Computed values

formula; space group; system; method; remark; result
In3Se4; R-3m; -; DFT (LDA); -; electronic density of states near the Fermi level (within about 0.4 eV) 0.209 states/eV per atom
Sc₄PdIn₃; -; (110) slab, thickness t ≈ 9 Å (ordered-cell indices), Ga substitution at the outermost In sites; DFT-PBEsol; -; electronic density of states near the Fermi level (within about 0.2 eV) 0.869 states/eV per atom
trigonal Cd₅HgSe₃Te₃; P3m1; S(Se) center (site 1 of 3), 1-in-9 replacement; DFT-r2SCAN; -; "theoretical largest energy gap near the Fermi level 0.205 eV; theoretical electronic gap between occupied and empty levels 0.205 eV"
MgPbSnS3; P3m1; Al substituting for Sn, 1 in 4; DFT-HSE06; -; substitution energy E_sub -0.3 eV
tetragonal TaPt(110) surface; P4/mmm; t_film = 17.8 Å; r2SCAN+SOC; -; workfunction 4.5 eV
trigonal HfCu₈In₃; P3m1; neutral v(Cu) center (site 1 of 4), vs. pure elements, 36 atoms/cell; DFT-HSE06; doubtful: it includes the strain energy of another functional's geometry; E_f 1.1 eV
hexagonal CaMg₃(101̄1) surface; P6₃/mmc; t_film = 15.7 Å; HISS; -; workfunction 3.5 eV
K2LiAlH6; Fm-3m; Sr substituting for K, 1 in 8; DFT (LDA); doubtful: it includes the strain energy of another functional's geometry; substitution energy E_sub 0.0 eV
tetragonal Ir₂Co₃; I4/mmm; -; PET-OMat-S (machine-learned potential); -; frequency of the lowest Γ-point optical mode (negative values denote imaginary frequencies) 114.8 cm⁻¹
tetragonal Hf₄InSn; P4/mcc; Ta(Hf) center, 1-in-16 replacement; DFT-r2SCAN; -; electronic density of states near the Fermi level (within about 0.4 eV) 0.585 states/eV per atom
monoclinic TiVO₄(001) surface; C2/m; t_film = 18.5 Å; DFT-r2SCAN; -; highest spin moment of any atom 0.773 Bohr magnetons
monoclinic Co₂Ni₃; C2/m; -; DFT-r2SCAN; -; heat of formation 0.0 eV per atom
YTaCo4B4; P4/mmm; neutral Ta vacancy, 40-atom cell, from the pure elements; DFT-HSE06; doubtful: it includes the strain energy of another functional's geometry; E_f 4.6 eV
tetragonal NaMg₂AlSe₄; I4̄2m; -; DFT-HSE06; -; V/N 26 Å^3/atom
hexagonal Sc₃Rh₂In₄; P6̄; -; DFT-r2SCAN; -; electronic density of states near the Fermi level (within about 0.4 eV) 0.513 states/eV per atom
tetragonal Zr₂TiGe₂; P4/mbm; neutral v(Ti) center, vs. pure elements, 30 atoms/cell; r2SCAN+D3(BJ); -; E_f 2.7 eV